DFT results

Compound & Space group & System & Method & Remark & Result & experiment \\
\hline
GeSb$_4$S$_7$ & P-3m1 & -0.75% biaxial strain in the (0001) plane & EV93 & - & hole mass (harmonic mean over directions) 0.510 m_e & - \\
C$_{22}$H$_{14}$N$_2$O$_2$S & C2/c & - & HSE06+D3(BJ) & doubtful & hole mass (harmonic mean over directions) 6.022 m_e & - \\
lithium thiogallate (LiGaS$_2$) & Amm2 & - & SOGGA & doubtful & hole mass (harmonic mean over directions) 1.424 m_e & - \\
O & C2/m & at 4.5 GPa & TASK & doubtful & hole mass (harmonic mean over directions) 1.382 m_e & - \\
NiO & R-3m & - & PBEsol+U & - & hole mass (harmonic mean over directions) 0.919 m_e; largest spin moment on one atom 1.717 μB & ordered moment = 2 μB (rhombohedral, for Ni, neutron diffraction); NiO (rocksalt, Fm-3m): hole mass = 6 m_e \\
Pb2SiS4 & P21/m & - & PBEsol & doubtful: two programs disagree under PBEsol & hole mass (harmonic mean over directions) 0.544 m_e & - \\
Mn$_4$Si$_7$ & P-4c2 & - & PBEsol & - & hole mass (harmonic mean over directions) 1.908 m_e & - \\
ordered Sr$_{0.75}$Ca$_{0.25}$CdO$_2$ & Pm & on the lattice of Sr3CaZn4O8 & r²SCAN & - & hole mass (harmonic mean over directions) 1.384 m_e & - \\
ordered Si$_{0.5}$Ge$_{2.5}$N$_4$ & Pm & - & r²SCAN & doubtful: two programs disagree under PBEsol & hole mass (harmonic mean over directions) 6.423 m_e & - \\
Ti$_2$Si$_5$C$_7$ & R3m & - & r²SCAN & doubtful & hole mass (harmonic mean over directions) 0.903 m_e & - \\
Li8ZrSnO8 & Amm2 & - & HSE06 & doubtful & hole mass (harmonic mean over directions) 4.731 m_e & - \\
C$_5$H$_4$O$_3$ & P2$_1$/c & at 6 GPa & r2SCAN+D4 & - & hole mass (harmonic mean over directions) 3.200 m_e & - \\